C2H6 adsorbed on Pt(111) by r2SCAN+rVV10//rev-vdW-DF2 (remark: the same calculation in rev-vdW-DF2 missed its lab check on binding energies) -> harmonic Gibbs free energy of adsorption at 10 Pa and 200 °C 0.57 eV, harmonic Gibbs free energy of adsorption at 10 Pa and 300 °C 0.76 eV, harmonic Gibbs free energy of adsorption at 10 Pa and 400 °C 0.95 eV
ZrO2 in the monoclinic P21/c phase with cation-site fractions of 3.12% Y and 3.12% Sc and a compensating O-site vacancy fraction of 1.56%, zero pressure, one Zr30YScO63 SQS by r2SCAN+rVV10 -> average Born effective charge of Y 3.98 e, average Born effective charge of Zr 5.27 e, average Born effective charge of Sc 3.80 e, average Born effective charge of O -2.63 e